DFT results

optB88-vdW//r²SCAN+rVV10 gives the reaction O-H* + Mo(cht)(CO)3 → O-Mo(CO)3(cht·H)* (Mo(cht)(CO)3 = tricarbonyl(cycloheptatriene)molybdenum) on non-crystalline HfO2 with 6.7 surface OH groups per square nanometer (A = 1.19 nm² per cell) (remark: not checked against measurements; one patch of a glass that a learned potential made) a reaction energy before product desorption, relative to the separated reactants, with the surface annealed of -0.67 eV.
transition-state theory on optB88-vdW//r²SCAN+rVV10 predicts that the reaction [C6H6O3P]* + Ru(tmm)(CO)3 → [C6H6O3P]Ru(tmm)(CO)2* + CO (Ru(tmm)(CO)3 = tricarbonyl(trimethylenemethane)ruthenium) at a full inhibitor layer of phenylphosphonic acid (bound by PhPO3H2 + OH* → PC6H6O3* + H2O; 3.4 per nm²) on amorphous SiO2 with 4.1 OH per nm² (1.45 nm² cell, gas at 10 Pa) (remark: not checked against measurements; an unconfirmed saddle; one patch of a glass that a learned potential made; the slab has a lower form; with estimated vibrations) has an activation energy for reaction out of the adsorbed state from the Arrhenius equation at 250 °C of 1.70 eV, a log10 of the first-order rate constant for reaction of the adsorbed species, in s⁻¹, at 250 °C of -4.5, a log10 of the rate constant of the reverse reaction in s⁻¹ at 250 °C of 9.5 and a lg of the reactive collision probability at the surface at 250 °C of -16.0.
r²SCAN+rVV10 predicts that bis(ethylcyclopentadienyl)ruthenium adsorbed on a full inhibitor layer of (dimethylamino)trimethylsilane (bound by SiMe3(NMe2) + H* → SiC3H9* + C2H7N; 2.8 per nm²), less one molecule per cell, on model of the native oxide film on cobalt, wurtzite CoO(0001) with bridging OH at a surface density of 5.7 nm⁻² (A = 1.40 nm² per cell) has a nearest-neighbour distance from the molecule's C to surface H of 2.27 Å, a Ru height of the precursor above the pristine layer's top heavy atom of 1.4 Å and a total Bader charge of the adsorbed molecule of -0.01 e.
optB88-vdW//r²SCAN+rVV10 gives the reaction [C4H9S]* + MoCl5 → Cl* + [C4H9S]MoCl4* at a full inhibitor layer of butanethiol (bound by BuSH → C4H9S* + ½ H2; 5.3 per nm²), less one molecule per cell, on (110)-oriented W with a (2×1) superstructure of O in threefold hollows (one O per two surface W atoms) (A = 1.70 nm² per cell) (remark: not checked against measurements; the reference layer relaxed to a lower form) an E(adsorbed products) − E(separated reactants) of -1.31 eV and a reaction energy between isolated reactants and isolated products of 0.45 eV.
optB88-vdW//r²SCAN+rVV10 predicts that HfCl4 adsorbed on a full inhibitor layer of butylsilane (bound by SiH3(nBu) → SiC4H10* + H2; 6.3 per nm²) on bare Ru(0001) (1.57 nm² cell) (remark: not checked against measurements; the reference layer relaxed to a lower form) has a ΔE_ads for the molecularly adsorbed state (negative = stable) of -0.47 eV.
transition-state theory on rev-vdW-DF2//r²SCAN+rVV10 gives bis(ethylcyclopentadienyl)ruthenium adsorbed on a full inhibitor layer of butylsilane (bound by SiH3(nBu) → SiC4H11* + ½ H2; 6.1 per nm²) on clean (111) facet of Cu (1.48 nm² periodic slab, gas held at 10 Pa) (remark: not checked against measurements; with estimated vibrations) a log10(equilibrium coverage) of the molecularly adsorbed species at 250 °C, as a fraction of sites and with reactions neglected of -10.9.
transition-state theory on r²SCAN+rVV10 predicts that diethylzinc adsorbed on a full inhibitor layer of aniline (bound by aniline → C6H6N* + ½ H2; 4.5 per nm²), less one molecule per cell, on TiN (100), bare (A = 1.78 nm² per cell) (remark: not checked against measurements; its electronic state is in doubt; with estimated vibrations) has an Arrhenius activation energy of molecular desorption at 250 °C of 0.90 eV, a log₁₀ of the Arrhenius prefactor for desorption of the intact molecule, in s⁻¹, at 250 °C of 17.0, a base-10 logarithm of the rate constant for desorption of the intact molecule in s⁻¹ at 150 °C of 6.2, a base-10 logarithm of the rate constant for desorption of the intact molecule in s⁻¹ at 250 °C of 8.3 and a base-10 logarithm of the rate constant for desorption of the intact molecule in s⁻¹ at 350 °C of 9.7.
transition-state theory on rev-vdW-DF2//r²SCAN+rVV10 predicts that the reaction O-[C3H9Si]* + HfCl4 → O-HfCl3* + [C3H9Si]Cl at a full inhibitor layer of (dimethylamino)trimethylsilane (bound by SiMe3(NMe2) + H* → SiC3H9* + C2H7N; 2.8 per nm²) on ZnO(0001) (wurtzite, hydroxylated, bridging OH 5.6/nm²) (1.44 nm² periodic slab, gas held at 10 Pa) (remark: not checked against measurements; from a constrained structure, not a true saddle; the polar slab has an unscreened field; the top may be a constrained point on the way into the layer; with estimated vibrations) has a log10 of the net rate per site in s⁻¹ at 150 °C, ignoring competing reactions of -6.7, a log10 of the net rate per site in s⁻¹ at 250 °C, ignoring competing reactions of -5.6 and a log10 of the net rate per site in s⁻¹ at 350 °C, ignoring competing reactions of -4.8.
r²SCAN+rVV10 predicts that tricarbonyl(trimethylenemethane)ruthenium adsorbed on a full inhibitor layer of butanethiol (bound by BuSH + OH* → C4H9S* + H2O; 4.1 per nm²) on amorphous MoO3 slab with a surface OH density of 4.1 per nm², modeling the native oxide on molybdenum (A = 1.46 nm² per cell) (remark: one patch of a glass that a learned potential made) has a nearest-neighbour distance from the molecule's H to surface O of 2.52 Å, a Ru height of the precursor above the pristine layer's top heavy atom of -0.2 Å and a total Bader charge of the adsorbed molecule of -0.01 e.
transition-state theory on r²SCAN+rVV10 gives the reaction Ru(EtCp)2 → Ru(EtCp)* + EtCp* (Ru(EtCp)2 = bis(ethylcyclopentadienyl)ruthenium) on bare Rh(111) (0.99 nm² cell, gas at 10 Pa) (remark: this method missed its lab check on sticking probabilities; a higher saddle may lie on the way; crowded by its periodic images; r2SCAN+rVV10's magnetism here may be an artefact; the adsorbed molecule has a nearly broken bond) a log10 of the net rate per site in s⁻¹ at 150 °C, ignoring competing reactions of 4.2, a log10 of the net rate per site in s⁻¹ at 250 °C, ignoring competing reactions of 4.1, a log10 of the net rate per site in s⁻¹ at 350 °C, ignoring competing reactions of 4.1 and a log10 of the net rate per site in s⁻¹ at 450 °C, ignoring competing reactions of 4.1.
transition-state theory on optB88-vdW//r²SCAN+rVV10 predicts that MoO2Cl2 adsorbed on a full inhibitor layer of aniline (bound by aniline → C6H6N* + ½ H2; 3.9 per nm²) on (110)-oriented Mo with a (2×1) superstructure of O in threefold hollows (one O per two surface Mo atoms) (1.82 nm² periodic slab, gas held at 10 Pa) (remark: not checked against measurements; with estimated vibrations) has a log10(equilibrium coverage) of the molecularly adsorbed species at 400 °C, as a fraction of sites and with reactions neglected of -8.7.
RPBE//r²SCAN+rVV10 gives the reaction Ru(chd)(CO)3 → C9H7O3Ru* + H* (by C-H scission; Ru(chd)(CO)3 = tricarbonyl(1,3-cyclohexadiene)ruthenium) on Ru(0001) surface covered by disordered RuO2 with 3.8 OH/nm² (Ru native-oxide model) (A = 1.57 nm² per cell) (remark: not checked against measurements; its electronic state is in doubt; one patch of a glass that a learned potential made) an E(adsorbed products) − E(separated reactants) of 0.31 eV.
transition-state theory on optB88-vdW//r²SCAN+rVV10 gives H2 adsorbed on β-Si3N4(0001) with 6.0 OH and 6.0 NH per nm², carrying the product of O-H* + RuCpEt(CO)2 → O-Ru(C5H5)(CO)2* + C2H6 (1.50 nm² cell) (remark: not checked against measurements; the slab has a lower form) an Arrhenius activation energy of molecular desorption at 250 °C of 0.02 eV, a base-10 logarithm of the rate constant for desorption of the intact molecule in s⁻¹ at 150 °C of 12.6, a base-10 logarithm of the rate constant for desorption of the intact molecule in s⁻¹ at 250 °C of 12.7, a base-10 logarithm of the rate constant for desorption of the intact molecule in s⁻¹ at 350 °C of 12.7 and a base-10 logarithm of the rate constant for desorption of the intact molecule in s⁻¹ at 450 °C of 12.7.
rev-vdW-DF2//r²SCAN+rVV10 gives the reaction MoCl5 → MoCl4* + Cl* (opening one of the surface's Si-Ge bonds) on Si0.5Ge0.5(100) surface with each dimer's Si bearing OH and its Ge bearing H, on alternate sides of the dimer row (A = 1.22 nm² per cell) (remark: r2SCAN+rVV10 missed its lab check on barriers; one random arrangement of the alloy) an Ea from the adsorbed state of 1.09 eV and an ETS relative to the separated reactants of -0.37 eV.
HSE06-D3(BJ)//r²SCAN+rVV10 predicts that the reaction Ge-H* + MoOCl4 → Ge-(MoOCl4·H)* on Ge(100)-2×1:H, with a single H on every dimer atom (A = 1.28 nm² per cell) (remark: r2SCAN+rVV10 missed its lab check on barriers; a higher saddle may lie on the way) has an ETS relative to the separated reactants of -0.08 eV.
optB88-vdW//r²SCAN+rVV10 predicts that the reaction O-H* + MoOCl4 → O-MoCl4(OH)* on amorphous Si2N2O with 1.7 NH2, 3.4 OH and 3.4 NH per nm² (1.18 nm² cell) (remark: r2SCAN+rVV10 missed its lab check on barriers; a lower path may exist; its edge-sharing tetrahedra may be unusually reactive; one patch of a glass that a learned potential made; the slab has a lower form) has an Ea from the adsorbed state of 1.12 eV and an ETS relative to the separated reactants of -0.09 eV.
transition-state theory on r²SCAN+rVV10 predicts that the reaction Ru(C5H5)* + H2 → RuH(C5H5)* + H* (with that H on an atom that held the fragment) on a-Ta2O5, 4.7 OH·nm⁻², with O-Ru(C5H5)* from ruthenocene (O-H* + RuCp2 → O-Ru(C5H5)* + CpH) (1.27 nm² periodic slab, gas held at 10 Pa) (remark: not checked against measurements; a bond of the adsorbed molecule is much longer than in the gas; one patch of a glass that a learned potential made; the adsorbed and transition states count from slightly different forms of the surface; the product can fall back, so it assumes a further step that takes 1 s; the slab has a lower form) has a log10 of the net rate per site in s⁻¹ at 150 °C, ignoring competing reactions of -11.3, a log10 of the net rate per site in s⁻¹ at 250 °C, ignoring competing reactions of -11.1, a log10 of the net rate per site in s⁻¹ at 350 °C, ignoring competing reactions of -11.0 and a log10 of the net rate per site in s⁻¹ at 450 °C, ignoring competing reactions of -10.9.
transition-state theory on ωB97M-V//r²SCAN+rVV10 predicts that the reaction O-[C3H9Si]* + AlMe2(OiPr) → O-AlMe(OiPr)* + [C3H9Si]Me (AlMe2(OiPr) = isopropoxodimethylaluminium) at a full inhibitor layer of (dimethylamino)trimethylsilane (bound by SiMe3(NMe2) + H* → SiC3H9* + C2H7N; 2.7 per nm²) on non-crystalline Al2O3 with 7.2 surface OH groups per square nanometer (1.11 nm² periodic slab, gas held at 10 Pa) (remark: not checked against measurements; one patch of a glass that a learned potential made; the slab has a lower form; with estimated vibrations) has a log10 of the net rate per site in s⁻¹ at 150 °C, ignoring competing reactions of -6.1, a log10 of the net rate per site in s⁻¹ at 250 °C, ignoring competing reactions of -5.8 and a log10 of the net rate per site in s⁻¹ at 350 °C, ignoring competing reactions of -5.6.
r²SCAN+rVV10 predicts that MoO2Cl2 adsorbed on a full inhibitor layer of bis(dimethylamino)dimethylsilane (bound by SiMe2(NMe2)2 → SiC4H12N* + C2H6N*; 1.3 per nm²), less one molecule per cell, on bare C54-phase TiSi2(001) (A = 1.57 nm² per cell) (remark: not checked against measurements; the slab has a lower form) has a ΔE_ads for the molecularly adsorbed state (negative = stable) of -5.18 eV.
optB88-vdW//r²SCAN+rVV10 predicts that the reaction MoO2(acac)2 → C10H13MoO6* + H* (by C-H scission, with the H going to the surface's N; MoO2(acac)2 = bis(acetylacetonato)dioxomolybdenum) on bare cubic TaN(100), distorted (1.54 nm² cell) (remark: r2SCAN+rVV10 missed its lab check on barriers; crowded by its periodic images; its electronic state is in doubt; other bonds change too; the ideal slab's distortion is peculiar to this cell) has a max ΔE‡ from a minimum on the path of 1.25 eV.
optB88-vdW//r²SCAN+rVV10 predicts that MoCl5 adsorbed on a full inhibitor layer of butylphosphonic acid (bound by BuPO3H2 + OH* → PC4H10O3* + H2O; 4.5 per nm²) on hydroxylated monoclinic ZrO2(-111) with 4.5 bridging OH nm⁻² (A = 1.33 nm² per cell) (remark: not checked against measurements; the reference layer relaxed to a lower form) has a ΔE_ads for the molecularly adsorbed state (negative = stable) of -0.86 eV.